formula & symmetry & system & functional & remark & result \\
\hline
zinc-blende SiGe & F-43m & Cu on Si's site, an ordered alloy, charge 0, spin 1/2, about Cs symmetry, nucleus: Ge with 1 Cu at 2.39 Å and 3 Si at 2.39 to 2.40 Å, with the most spin & r2SCAN on HSE06 geometries & not the lowest state that a search found; not HSE06's ground state; probably depends on the cell's size; a mean over unlike nuclei or directions; sensitive to the k-mesh & net spin on the atom (in its Voronoi cell) 0.183 electrons \\
gas-phase reaction MoOF4 → MoF4 + O & - & - & PBE0-D3(BJ) & not checked against measurements & bond dissociation enthalpy at 298 K 552.5 kJ/mol; reaction entropy at 298 K and 1 bar 169 J/(mol K) \\
(001)-oriented monoclinic HfO$_2$ on amorphous SiO$_2$ & - & Hf atom (bonded to 6 O at 2.10 to 2.52 Å and 1 Hf at 3.81 Å; 1.9 Å from the defect's centre; 1.4 Å into the monoclinic HfO2 from the interface) at an O vacancy (charge -1; spin moment 1 μB; 1.5 Å into the monoclinic HfO2 from the interface) in a stack & PBEsol ΔSCF on HSE06 geometries & atoms' shifts narrowly missed their lab check; one small model of the interface; the mean of any spin-split line; the frozen core made Hf's shifts 21% too large in test molecules & core-level Hf 4f binding-energy shift (relative to the same atom without the defect) -1.68 eV \\
WF6 adsorbed on bare α-MoO3(010) & - & coverage 0.77 per nm², intact & r2SCAN+rVV10 & - & deformation energy of the surface 0.01 eV; deformation energy of the adsorbate 0.01 eV; interaction energy of the deformed adsorbate and surface -0.42 eV; nonlocal dispersion term of the adsorption energy -0.28 eV \\